{"formula": "SiO2(101) (α-cristobalite, 4.9 single silanols/nm²)", "case": "band of the Mo-Cl stretch of Cl bonded to Mo (one mode per cell) at the reacting site after the step O-MoCl4* + AlEt3 → O-MoEtCl3* + AlEt2Cl (earlier: MoCl5 binds at O-H and loses Cl as HCl), 1.6 nm² cell", "xc": "PBEsol", "remark": "another conformer than in r2SCAN+rVV10; the product may have lower forms", "mean bond distance of the stretching bonds [Å]": 2.248}
{"formula": "bare Ir(111)", "case": "band of the symmetric C-H stretch of CH2 bonded to C and Zn (one mode per cell) at the reacting site before the step ZnEt* → Zn* + Et* (earlier: ZnEt2 dissociates at its bond to Et), 1.0 nm² cell", "xc": "rev-vdW-DF2", "mean bond distance of the stretching bonds [Å]": 1.103}
{"formula": "(0001)-oriented β-Si3N4 with 6.0 NH2 and 6.0 NH surface species per nm²", "case": "band of the N-H stretch of weakly hydrogen-bonded NH bonded to two Si (the higher in wavenumber of 2 such; one mode per cell) at the reacting site before the step N-HfCl3* + NH3 → N-HfCl2(NH2)* + HCl (earlier: HfCl4 binds at N-H and loses Cl as HCl), 1.5 nm² cell", "xc": "rev-vdW-DF2", "mean bond distance of the stretching bonds [Å]": 1.024}
{"formula": "pristine Ru(0001)", "case": "band of the symmetric C-H stretch of CH3 bonded to C (one mode per cell) at the reacting site after the step AlMe2(OiPr) → AlMe(OiPr)* + Me*, 1.0 nm² cell", "xc": "rev-vdW-DF2", "remark": "the product may have lower forms", "mean bond distance of the stretching bonds [Å]": 1.102}
{"formula": "pristine Rh(111)", "case": "band of the symmetric C-H stretch of CH3 bonded to O (one mode per cell) at the reacting site before the step OMe* + H* → MeOH (earlier: MeOH dissociates at a bond to H), 1.0 nm² cell", "xc": "PBEsol", "mean bond distance of the stretching bonds [Å]": 1.104}
{"formula": "amorphous HfO2 with a surface OH density of 6.7 nm⁻²", "case": "band of the symmetric Hf-O stretch of O bonded to two Hf (one mode per cell) at the reacting site after the step O-H* + O-HfCl3* → (O)2HfCl2* + HCl (earlier: HfCl4 binds at O-H and loses Cl as HCl), 1.2 nm² cell", "xc": "r²SCAN+rVV10", "remark": "one small patch, and a learned potential made the glass; the product may have lower forms", "mean bond distance of the stretching bonds [Å]": 1.963, "Cartesian interatomic force constant along the bond [eV/Å²]": 16.0, "proportion of the band due to the named motion [%]": 70}
{"formula": "H-passivated Si(100)-2×1 surface made up of H–Si–Si–H dimers", "case": "band of the symmetric C-H stretch of CH3 bonded to C (one mode per cell) at the reacting site after the step Si-H* + Ru(EtCp)(dmpd) → Si-Ru(EtCp)* + Hdmpd (dmpd = 2,4-dimethylpentadienyl), 1.2 nm² cell", "xc": "rev-vdW-DF2", "remark": "the product may have lower forms", "mean bond distance of the stretching bonds [Å]": 1.103}
{"formula": "amorphous InGaZnO4 with a surface OH density of 6.9 nm⁻²", "case": "band of the Ga-O stretch of O bonded to Ga and Si (mixed with the Si-O stretch of O bonded to Ga and Si; 2 modes per cell) at the reacting site after the step O-H* + O-SiH2(NEt2)* → (O)2SiH2* + HNEt2 (earlier: SiH2(NEt2)2 binds at O-H and loses NEt2 as HNEt2), 1.2 nm² cell", "xc": "PBEsol", "remark": "one small patch, and a learned potential made the glass; the product may have lower forms", "mean bond distance of the stretching bonds [Å]": 1.801}
{"formula": "bare buckled-dimer Ge(100)-p(2×2) surface", "case": "band of the antisymmetric C-H stretch of CH3 bonded to N (the lower in wavenumber of 2 such; 2 modes per cell) at the reacting site after the step Hf(NMe2)4 → Hf(NMe2)3* + NMe2*, 1.3 nm² cell", "xc": "rev-vdW-DF2", "remark": "the product may have lower forms", "mean bond distance of the stretching bonds [Å]": 1.109}